Computed values

| crystal | space group | method | E_form [eV atom⁻¹] |
|---|---|---|---|
| Y₂AsO₄(N₃) | C2 | r²SCAN+rVV10 | -2.09 |
| RbIBrCl | Cm | r²SCAN+rVV10 | -1.17 |
| CsLaTe₂ | R3̄m | r²SCAN+rVV10 | -1.76 |
| CsHBr₂ | P4/mmm | GGA-PBEsol | -1.06 |
| BiCdO2I | P4mm | rev-vdW-DF2 | -1.09 |
| HfBeB | P6̄m2 | r2SCAN meta-GGA | -0.66 |
| Li₂BiSe₂Br | P3̄m1 | GGA-PBEsol | -0.99 |
| Mg₃AuAl₂ | Pmma | GGA-PBEsol | -0.19 |